DFT results

PBEsol predicts that monoclinic In₂Se (C2/m) has a minimum In–neighbor distance d_min of 2.774 angstrom.